* CH₃CHO/Ru(0001): detailed balance with unit sticking on rev-vdW-DF2 (remark: this method missed its lab check on binding energies) log10(k_des/s⁻¹) at 200 °C 5.4, log10(k_des/s⁻¹) at 300 °C 7.5, log10(k_des/s⁻¹) at 400 °C 9.0
* halite-type Zn₀.₆₇Mg₀.₃₃O with beryllium replacing 16.7% of the host cations, cell and ions relaxed to zero stress, single Zn₂₄Mg₁₆Be₈O₄₈ SQS cell: DFT-PBEsol (remark: not checked against measurements) a 4.220 Å
* gaseous Fe(iPr-fmd)3, iPr-fmd: N,N'-diisopropylformamidinato: PBE0-D3(BJ) (remark: a ground state's spin is unsure) shortest Fe-N distance, centre to ligand 2.091 Å, upper end of the range of central Fe to ligand N distances 2.120 Å, IAO charge on the central Fe 1.70 e, q(Fe) of the central atom from Bader analysis 1.80 e
* substitutional S on the N site at the 180° domain wall lying in the (101̄0) plane of wurtzite AlN, IDB*-type inversion domain wall (zigzag), defect in the +1 charge state, areal defect density 1/93 Å⁻²: r²SCAN+rVV10 (remark: not checked against measurements; uncorrected for its images' field, which can attract the wall) magnitude of ΔE between the domains on either side of the wall 0.000 eV
* Cu2O(100) with 5.6 bridging OH per nm² (a model of copper's native oxide), reaction O-H* + HfCl4 → O-HfCl3* + HCl at a full inhibitor layer of bis(dimethylamino)dimethylsilane (bound by SiMe2(NMe2)2 + H* → SiC4H12N* + C2H7N; 1.4 per nm²), less one molecule per cell,, 1.43 nm² cell, gas at 10 Pa: transition-state theory on HSE06-D3(BJ)//r²SCAN+rVV10 (remark: not checked against measurements; from a constrained structure, not a true saddle; the true top may be higher; with estimated vibrations) log10 of the probability of reaction per gas-surface collision at 250 °C 0.0
* gaseous SnO, name: tin monoxide: binary-encounter-Bethe (BEB) theory on Hartree-Fock orbitals with an ωB97M-V threshold (remark: its ionization threshold is unsure) peak value of the total electron ionisation cross-section Q_ion 5.71 Å²
* the reaction Rh(acac)3* → Rh(acac)2* + acac* on Rh(111) precovered with 2.5 CH3 per nm², 1.57 nm² cell, acac: acetylacetonate: harmonic transition-state theory on optB88-vdW//rev-vdW-DF2 (remark: the same calculation in rev-vdW-DF2 missed its lab check on clean surfaces' barriers; the layer rearranges into a higher form than its reference, and a lower one may exist; the search may have missed a lower arrangement of the layer; any barrier to entering the layer is left out; DFT didn't follow the whole path; the saddle is mainly another motion than the bond's breaking; may be too fast, as any rise to the separated fragments isn't counted) log10 of the probability of reaction per impinging gas molecule at 300 °C, provided the layer does not block it 0.0
* a shorted capacitor of wurtzite GaN (0001) between O-ended IrO2(101) electrodes, 8 cation planes thick, rutile IrO2 strained to fit the film, single domain: r²SCAN+rVV10 (remark: not checked against measurements) bulk value of the average out-of-plane cation–anion polar shift 0.64 Å
* Ta₂Si (space group I4/mcm), 0.2 at% Ta above stoichiometry: RPBE + transition-state theory with r²SCAN vibrations (remark: the same calculation in r2SCAN missed its lab check on diffusion in compounds; a lower path may exist) local Arrhenius slope −kB ∂ln D/∂(1/T) at 300 °C for net-transport, non-tracer D of Ta along c 2.21 eV, log₁₀ of the c-axis Ta diffusivity for net mass transport (not the tracer diffusivity) in cm²/s at 100 °C -33.5, log₁₀ of the c-axis Ta diffusivity for net mass transport (not the tracer diffusivity) in cm²/s at 300 °C -23.0, log₁₀ of the c-axis Ta diffusivity for net mass transport (not the tracer diffusivity) in cm²/s at 400 °C -20.2
* beta-Si₃N₄, O on the N site (O_N), N 2c site on the threefold axis, -1 charge state, free-carrier scattering neglected, defect concentration 1 × 10²⁰ cm⁻³, directionally averaged: PBEsol (partly with r²SCAN force constants) + T-matrix and Boltzmann transport (remark: the same calculation in r2SCAN missed its lab check on dopants that give free carriers; the defect's scattering is probably a little low; this method makes the pure crystal's conductivity far too high) lattice thermal conductivity κL at 300 K for a boundary mean free path of 20 nm 16.7 W/m·K, lattice thermal conductivity κL at 300 K for a boundary mean free path of 100 nm 33.1 W/m·K, lattice thermal conductivity κL at 300 K for a boundary mean free path of 1000 nm 62.2 W/m·K
* O_i in a-InGaZnO₄ (quench rate 270 K/ps), at a site where it rests at charge 0 as a peroxide ion, with O bonded to Ga at 1.98 Å, Ga at 2.12 Å, and O bonded to In at 2.09 Å, In at 2.22 Å: DD-PBE0 (remark: a learned potential made the glass; not checked against measurements, and a related check on crystals missed; one site in one model) charge-state transition level (0/2-) under the CBM 1.67 eV, charge-state transition level (0/2-) referenced to the VBM 1.62 eV
* NiSi₂ (space group Fm3̄m), random vacancies on the Ni sublattice, 2.9 defects per 100 lattice sites, i.e. 9% of the Ni sublattice, static lattice, directionally averaged: r²SCAN + Kubo-Greenwood on PBEsol geometries (remark: not checked against measurements) ρ_res 30.4 micro-ohm cm, concentration-normalised residual resistivity of the defects 10 μΩ cm per % of sites
* rearranged form of bare β-Ga2O3(010), after replacing 7.3 O per nm² by 2 Cl each, reaction O(surface) + Cl2(g) → 2 Cl(surface) + 1/2 O2(g), 1.37 nm² cell: rev-vdW-DF2//r²SCAN+rVV10 (remark: not checked against measurements; a rebuilt layer, which a real surface needn't reach) mean ΔE_rxn from zero up to this coverage -0.68 eV
* amorphous multicomponent oxide with In, Ga and Zn cations in a mole ratio of 2:1:2, 12 non-hydroxyl O atoms (those within 4 Å of the defect) at interstitial H (charge -1; as a hydroxyl; nearest metals Zn at 2.3 Å, Ga at 2.5 Å, Ga at 2.5 Å, Zn at 2.6 Å and Zn at 2.8 Å): DFT-r2SCAN (remark: not checked against measurements; a learned potential made the glass; metals trap two of the electrons, and in HSE06 such forms are almost never as stable as charge +1; without the cell's charged background, about 0.2 eV higher per unit of positive charge) mean initial-state ΔEB(O 1s) relative to the same atoms with no defect -0.07 eV
* Σ73 (830)[001] symmetric tilt grain boundary in fcc Al: DFT-r2SCAN distance from the center of the largest interstitial hole to the nearest nucleus 2.38 Å
* the third transition state in the aqueous cleavage of the Si-N bond of Si(NH2)2F-NHSiH3 (a cluster model of silicon nitride) by HF2⁻, no further explicit waters, etchant at 1 mol/L, associative path; at this point: Si-N breaks: ωB97M-V/SMD//B3LYP-D4 WBI(Si–N_leaving) 0.08, IAO partial charge of the central Si 1.92 e, IAO charge q(N) of the leaving atom -1.04 e
* AlAs, H on the As site (H_As): DFT-HSE06 (remark: a charge may not be stable) charge-state transition level (0/-) referenced to the VBM 1.70 eV, charge-state transition level (0/-) under the CBM 0.39 eV, charge-state transition level (-/2-) referenced to the VBM 1.87 eV, charge-state transition level (-/2-) under the CBM 0.22 eV
* Ag (space group Fm3̄m), interstitial hydrogen at an intrinsic stacking fault on the (111) plane: r²SCAN (VASP) net atomic charge of H from Bader analysis, lowest-energy site in the fault -0.2 e, closest hydrogen–silver contact at the energetically preferred site inside the fault 2.077 Å, Bader charge of H far from the fault -0.2 e, minimum H–Ag distance far from the fault plane 2.084 Å, V_rel (far from the fault) 3.2 Å^3
* the gas-phase dissociation TeMe(SiH3)⁻ (in loosely held pieces) → Te(SiH3)⁻ + CH3: ωB97M-V//ωB97X-D3(BJ) (remark: not checked against measurements) ΔE_diss(0 K) 0.05 eV
* a-SiO₂ with an OH site density of 4.1 sites/nm², (benzene)(1,3-cyclohexadiene)ruthenium adsorbed on a full inhibitor layer of (dimethylamino)trimethylsilane (bound by SiMe3(NMe2) + H* → SiC3H9* + C2H7N; 2.8 per nm²), simulation cell cross-section 1.45 nm²: optB88-vdW//r²SCAN+rVV10 (remark: not checked against measurements; one patch of a glass that a learned potential made; the slab has a lower form) energy change on adsorption of the intact molecule (negative if bound) -0.85 eV
* m-ZrO₂, interstitial F atom next to an interstitial H atom (Fᵢ–Hᵢ), charge +1, C1 symmetry, local vibrational mode: the 2nd highest of 2, a bend or wag of H across its bond to O: PBEsol at r²SCAN's lattice harmonic frequency 876 cm⁻¹
* amorphous ternary oxide containing indium and zinc in a mole ratio of 1 to 3, Zn atom (bonded to 4 O at 1.96 to 2.07 Å), melt-quench model no. 4, without defects: DFT-r2SCAN (remark: such values missed their lab check; a learned potential made the glass) ⁶⁷Zn quadrupolar coupling constant C_Q 33.7 MHz, asymmetry parameter of the nuclear quadrupole interaction 0.56
* ZrHfO₄ (space group Pc), Cu on the Hf site (Cu_Hf), polar orthorhombic phase, Hf and Zr in alternate (001) planes, charge +1, spin 2, about C1 symmetry, nucleus: Cu with 6 O at 1.94 to 2.22 Å, part of the defect and with the most spin: DFT-HSE06 (remark: not checked against measurements; this charge is never the stable one; a lower, rearranged state exists) copper-63 quadrupolar coupling constant -8.89 MHz, nuclear quadrupole coupling asymmetry η 0.24
* Br loss from SiHBr* to give SiH* and Br* on Si-terminated C49-TiSi₂(021) (a axis shortest, b axis longest): RPBE//rev-vdW-DF2 (remark: not checked against measurements) ΔE of reaction with adsorbates at infinite separation -0.51 eV
* an adlayer of atomic C on Ru/Si-terminated CsCl-type RuSi(110), 0.97 nm² cell: RPBE//rev-vdW-DF2 (remark: not checked against measurements) mean reaction energy per adsorbate for forming the adlayer from CH₄(g) and H₂(g), at 1.0 nm⁻² 2.74 eV, mean reaction energy per adsorbate for forming the adlayer from CH₄(g) and H₂(g), at 4.1 nm⁻² 2.99 eV
* Co (space group P6₃/mmc), interstitial N diffusion, ferromagnetic, in the slowest direction, along [001]: RPBE + harmonic transition-state theory (remark: this method missed its lab check on diffusivities) log₁₀ D (D in m²/s) at 100 °C -22.8, log₁₀ D (D in m²/s) at 400 °C -15.6, log₁₀ D (D in m²/s) at 800 °C -12.3, Arrhenius activation energy Ea of diffusion at 400 °C 1.19 eV, log10 of the diffusion pre-exponential factor D0 (m²/s) at 400 °C -6.7
* gaseous CrBr4, name: chromium tetrabromide: B2GP-PLYP-D3(BJ)//ωB97X-D3(BJ) (remark: not checked against measurements; the double hybrid and the other functionals disagree; spin-contaminated) first vertical ionization energy 10.95 eV
* splitting of the Si–Si bond of the Si model cluster Si(OH)₃-SiH₃ by HF acting with HCl under aqueous conditions, explicit solvation by 3 extra waters, 1 molar etchant in preassociated form, associative channel: ωB97M-V/C-PCM//B3LYP-D4 (remark: this method missed its lab check; the change with temperature is unreliable) log10 k (Eyring, per bond, k in s⁻¹, 80 °C, 1 M preassociated etchant) -4.5
* interstitial H near the interface of nitrided SiO2 on the polar faces of 4H-SiC, 1.2 Å into the amorphous SiO2 from interface 2, the C face, (000-1), of 4H-SiC against nitrided SiO2, bonded to 1 N at charge +1, bonded to 1 O at charge -1: DFT-HSE06 (remark: one site in one model; a metastable level; the H stays a proton, with its electrons on the stack's own atoms; this method missed its lab check) ε(0/-1) − E_VBM, 4H-SiC 1.85 eV, 0/-1 ionization level below the CBM of 4H-SiC 1.28 eV, ε(0/-1) − E_VBM, a-SiO₂ 4.13 eV, E_CBM(a-SiO₂) − ε(0/-1) 3.34 eV
* the aqueous cleavage of the Ge-Ge bond of Ge(OH)3-GeH3 (a cluster model of germanium) by HF, 3 further explicit waters, etchant at 1 mol/L, associative path: ωB97M-V/SMD//B3LYP-D4 (remark: this method missed its lab check) G_rel of the reactant complex (RC) at 25 °C, with the infinitely separated reactants set to zero 21.9 kJ mol⁻¹, free-energy difference at 25 °C (first intermediate, an adduct, minus separated reactants) 50.5 kJ mol⁻¹, relative Gibbs energy ΔG of INT2 (bond cleaved, incoming group bound to the central atom, 25 °C, separated reactants as zero) 155.8 kJ mol⁻¹, Gibbs free energy of the product complex relative to the separated reactants at 25 °C 19.3 kJ mol⁻¹
* monoclinic HfO₂ (space group P2₁/c), interstitial N atom (Nᵢ), net spin moment: 0 μB for charge +1, 1 μB for charge 0, metastable defect configuration for charge +1: HISS (remark: a lower electronic state was found; one vibration describes it poorly; from an extrapolated curve; such barriers missed their lab check, and real ones can be far lower) classical electron capture barrier at charge +1 from the configuration coordinate diagram 0.29 eV
* Ta(110) substrate with a pseudomorphic Cu coating, 3 ML: r²SCAN+rVV10 workfunction 4.69 eV, nearest-neighbor distance from the first layer to substrate Ta 2.63 Å, q_Bader per atom (first layer) -0.31 e, absolute Hirshfeld spin moment per atom of the top layer 0.00 μB, d-band centre of the outermost atomic layer, referenced to the Fermi energy -2.07 eV